N_O in wurtzite zinc oxide (charge 0, Cs but nearly C3v symmetry, atom: the defect's N, with 4 Zn as neighbours) was studied in DFT (r2SCAN), where its highest local vibrational mode (LVM) frequency with only this atom allowed to move equals 519 cm^-1, its single-atom vibrational frequency along the axis of intermediate stiffness with all other atoms frozen equals 501 cm^-1 and its Einstein-oscillator wavenumber ν̃_E for one atom vibrating along its axis of smallest force constant in an otherwise rigid lattice equals 466 cm^-1. the gas-phase dissociation ZrHCl → ZrCl + H was studied in CCSD(T)//ωB97X-D3(BJ) (remark: not checked against measurements; a ground state's spin is unsure), where its dissociation energy at 0 K equals 3.17 eV. Within r²SCAN on r²SCAN+rVV10 geometries, a free-standing (101) slab of polar orthorhombic (Pca21) Hf0.5Zr0.5O2 with 8 cation layers (Ps along c, interleaved Hf and Zr atomic layers, double-sided H2O adsorption, 5 per side per 37 Å² cell) (remark: not checked against measurements; some molecules are loosely bound and turn easily; sensitive to the arrangement of H) is found to have an E_vac(P+ face) − E_vac(P− face) of -3.73 eV. the reaction Ru(dmbd)(CO)3* → Ru(CO)3* + dmbd* on Ru(10-11) (dmbd: 2,3-dimethylbutadiene) was studied in RPBE//rev-vdW-DF2 (remark: this method puts whole depositions too far uphill; a ligand is bound by another atom than usual), where its energy change of the surface reaction, each species adsorbed on its own equals -0.43 eV. Within DFT (r2SCAN), Os_Hf in monoclinic hafnium oxide (spin state with total moment 1 μB for defect charge -1 and 0 μB for defect charge -2) (remark: the carrier changes its orbital on the way; such barriers missed their lab check, and real ones can be far lower) is found to have an Eb,n (classical, CC diagram, q = -1 before capture) of 0.01 eV and a Marcus-theory energy barrier to electron capture, initial charge -1 of 0.01 eV. Within r²SCAN+rVV10, Si-substituted wurtzite Al0.67Sc0.33N (cation-site fraction 12.5%) with compensating cation vacancies (cation-site fraction 4.17%) (stress-free, single Al24Sc16Si6N48 special quasirandom structure, collective polarization reversal through the hexagonal-BN-like intermediate) is found to have a V‡ per cation site of 21.54 Å³, a saddle-point c/a ratio of 1.256 and a theoretical band gap (at the transition state) of 2.15 eV. Within hybrid DFT (HSE06), nitrogen incorporated in place of oxygen in an amorphous InGaZnO4 network quenched at 270 kelvin per picosecond (O site, original bond lengths 1.84 Å (Ga), 2.05 Å (Zn), 2.14 Å (In), 2.18 Å (Zn)) (remark: a learned potential made the glass; not checked against measurements, and a related check on crystals missed; a single hole may be bound too weakly; one site in one model) is found to have an effective U of the defect of 0.21 eV. An O atom (bonded to 3 Ga; 3.65 Å from the defect) at an O vacancy (charge +2; the missing O was bonded to 1 In and 2 Ga; nearest metals Ga at 2.1 Å, In at 2.1 Å, Ga at 2.2 Å, Ga at 2.6 Å and Ga at 3.4 Å) in amorphous indium-gallium oxide (1:2 In:Ga) was studied in DFT (r2SCAN) (remark: such values missed their lab check; a learned potential made the glass; includes a lasting rearrangement of the glass), where its ¹⁷O quadrupole coupling C_Q (eQV_zz/h) equals 5.75 MHz and its asymmetry parameter η of the electric field gradient tensor equals 0.46. Within PBEsol ΔSCF on r²SCAN geometries, a Ta atom (bonded to 6 N at 2.17 to 2.27 Å and 1 Ta at 2.71 Å; 2.3 Å into the electrode from the electrode's outer plane) in a stack of TaN(001)/a-Al2O3/TaN(001) stack with 4.8 extra O atoms per nm² (remark: atoms' shifts narrowly missed their lab check; one small model of the interface; the stack has a lower, rebuilt form) is found to have a Ta 4f binding energy relative to gas-phase TaF5 (solid referenced to the Fermi level, gas to the vacuum level) of -11.60 eV, a Ta 4f core-level shift relative to the mean binding energy inside the electrode of -0.32 eV, an initial-state Ta 4f CLS (vs. electrode interior average) of -0.32 eV and a core-hole screening contribution to the Ta 4f binding energy shift from the average line position inside the electrode of 0.00 eV. Within ωB97M-V//ωB97X-D3(BJ), the gas-phase ion-pair formation e⁻ + CHClBr → CHBr⁺ + Cl⁻ + e⁻ (remark: not checked against measurements) is found to have a thermochemical threshold at 0 K of 9.06 eV. Within DFT (r2SCAN), an O atom (bonded to 1 In, 2 Ga and 1 Zn; 3.02 Å from the defect) at interstitial H (charge -1; as a hydroxyl; nearest metals Zn at 2.4 Å, Ga at 2.5 Å, Zn at 2.6 Å, Ga at 2.7 Å and Zn at 2.7 Å) in amorphous In-Ga-Zn oxide (In:Ga:Zn = 1:2:1) (remark: such values missed their lab check; a learned potential made the glass; it may ionize in a larger cell; metals trap two of the electrons, and in HSE06 such forms are almost never as stable as charge +1) is found to have a ¹⁷O quadrupole coupling C_Q (eQV_zz/h) of -0.43 MHz and an asymmetry parameter η of the electric field gradient tensor of 0.57. Within ωB97M-V without VV10//ωB97X-D3(BJ), gaseous MoO2Cl(OEt) (name: chloro(ethoxo)dioxomolybdenum) (remark: not checked against measurements) is found to have a mean electronic polarisability at zero frequency of 12.9 Å³. the amorphous phase of Rh2Si (quenched from the melt, no thermal motion) was studied in PBEsol + Kubo-Greenwood (remark: the same calculation in r2SCAN missed its lab check on glasses; a learned potential made the glass), where its resistivity at 0 K equals 142 μΩ-cm. Within RPBE//rev-vdW-DF2, the reaction Mo((CH3)3CN)2(N(CH3)2)2* + H* → Mo((CH3)3CN)2(N(CH3)2)* + HN(CH3)2* on Mo(111) (remark: only an estimate, as no saddle converged; the top lies below the separated reactants or products) is found to have an activation barrier with respect to the separately adsorbed reactants of -0.01 eV. interstitial H near the interface of amorphous SiO2 on amorphous InGaZnO4 (model 2) (5.0 Å into the amorphous SiO2 from interface 2, bonded to 1 O at charge +1, bonded to 1 Si at charge -1) was studied in hybrid DFT (HSE06) (remark: one site in one model; a metastable level; this method missed its lab check; includes rebonding), where its vertical transition level relative to the a-InGaZnO4 valence band maximum, q = 0 → -1 equals 3.35 eV, its Franck-Condon relaxation energy in charge state -1 after the vertical transition from 0 equals 1.53 eV, its vertical transition level relative to the a-InGaZnO4 valence band maximum, q = -1 → 0 equals 0.25 eV, its Franck-Condon relaxation energy in charge state 0 after the vertical transition from -1 equals 1.57 eV and its mass-weighted structural difference between the equilibrium geometries in charge states 0 and -1 equals 4.6 amu^½ Å. Within PBE0-D3(BJ), the gas-phase reaction TeH(nPr) → TeH2 + propene is found to have a magnitude of the imaginary frequency at the transition state of 141 cm^-1, a breaking C-H bond length in the transition state of 1.130 Å, a breaking Te-C bond length in the transition state of 3.727 Å and a TS Te-H bond distance (bond being made) of 2.450 Å. Within ωB97M-V//ωB97X-D3(BJ), O⁺ fragment ion production via e⁻ + POCl → PCl + O⁺ + 2e⁻ in the gas phase (remark: not checked against measurements; unsure, as CCSD(T) disagrees) is found to have a thermochemical threshold at 0 K of 20.41 eV. a free-standing (100) film of 6 cation layers cut from cubic (fluorite, Fm-3m) CeO2 (with 3 H2O taken up on each face per 29 Å² cell) was studied in r²SCAN+rVV10 (remark: not checked against measurements; some molecules are loosely bound and turn easily; sensitive to the arrangement of H), where its mean length of the bonds from μ_2-OH to cations on the lower-vacuum-level face equals 2.37 Å, its average Bader charge of OH bonded to 2 cations on the surface with the lower vacuum level equals -0.62 e and its mean Bader charge of H2O bound to no cations (at the face with the lower vacuum level) equals -0.02 e. Within a collision-limit estimate on r²SCAN-D4//PBE0-D3(BJ), the gas-phase reaction Ru(C6H6)(dmbd) → Ru(C6H6) + dmbd (dmbd: 2,3-dimethylbutadiene) (remark: not checked against measurements) is found to have a log10 k∞ (s⁻¹), upper bound, 200 °C of -19.9, a log10 k∞ (s⁻¹), upper bound, 300 °C of -12.9 and a log10 k∞ (s⁻¹), upper bound, 400 °C of -8.1. monoclinic (P21/c) HfO2 with Ti on 25% of the cation sites (stress-free, one quasi-random Hf24Ti8O64 cell) was studied in hybrid DFT (HSE06) (remark: not checked against measurements), where its tr(ε∞)/3 equals 4.62. Randomly distributed Pd vacancies in cubic PdAl [P2_13] (Pd-site fraction 12%, overall site fraction 6.2/100) was studied in DFT (PBEsol), where its closest Pd···Pd contact equals 2.90 Å, its shortest Pd–Al distance equals 2.48 Å and its closest Al···Al contact equals 2.75 Å. Within HSE06 on r²SCAN geometries, a Zn atom (bonded to 5 O; 3.78 Å from the defect) at an O vacancy holding one H (charge -1; as H on metal; the missing O was bonded to 2 In and 2 Zn; nearest metals Zn at 1.8 Å, In at 2.0 Å, In at 2.3 Å, Zn at 2.4 Å and Zn at 3.3 Å) in amorphous indium-zinc oxide (1:3 In:Zn) (remark: such values missed their lab check; a learned potential made the glass; it may ionize in a larger cell; metals trap two of the electrons, and in HSE06 such forms are almost never as stable as charge +1) is found to have a QCC C_Q for Zn-67 of -21.0 MHz. the reaction RhCl(PF3)2* → RhCl(PF3)* + PF3* on Rh(111) precovered with 6.4 Cl per nm² (1.57 nm² cell) was studied in RPBE//rev-vdW-DF2 (remark: the saddle has no imaginary mode on a rigid slab; the saddle is mainly another motion than the bond's breaking), where its transition-state energy relative to that on the clean surface, both referenced to the gas phase equals 2.85 eV. the gas-phase dissociative ionization e⁻ + CoCl2(tmeda) → CoCl(tmeda)⁺ + Cl + 2 e⁻ (tmeda: tetramethylethylenediamine) was studied in ωB97M-V//ωB97X-D3(BJ) (remark: not checked against measurements), where its thermochemical threshold at 0 K equals 9.79 eV.